Cu3CrSe4 (space group I-42m)
functional: HSE06
theoretical band gap Eg: 0.00 eV

TbCrTeO6 (space group P-31c)
functional: HSE06
remark: 4f levels left out
theoretical band gap Eg: 4.48 eV

Ce4ThO10 (space group I4/m)
functional: HSE06
theoretical band gap Eg: 3.52 eV

Tl2Sn3Te4 (space group C2/m)
functional: r2SCAN+rVV10
theoretical band gap Eg: 0.00 eV